crystal	space group	functional	result
Tl2CdMnF6	Fm-3m	r2SCAN+U	largest sphere-integrated spin magnetisation 4.24 μB
Tl3Mn2CrF9	C2/m	r2SCAN+U	largest sphere-integrated spin magnetisation 4.22 μB
triclinic CoNTi6	P-1, triclinic	DFT-r2SCAN	largest sphere-integrated spin magnetisation 1.21 μB
cubic Al4CoO8Zn	F-43m, cubic	r2SCAN+U	largest sphere-integrated spin magnetisation 2.49 μB
Cu4CoS4	I-42m	DFT-r2SCAN	largest sphere-integrated spin magnetisation 2.23 μB
tetragonal Ga5HfMn	P4/mmm, tetragonal	DFT-r2SCAN	largest sphere-integrated spin magnetisation 2.61 μB
monoclinic Ba2CoInO5	P21, monoclinic	r2SCAN+U	largest sphere-integrated spin magnetisation 2.70 μB; energy of the lowest competing magnetic order relative to the lowest altermagnetic order -72 meV per magnetic atom
monoclinic AuTe4V	P2/m, monoclinic	r2SCAN+rVV10	largest sphere-integrated spin magnetisation 1.98 μB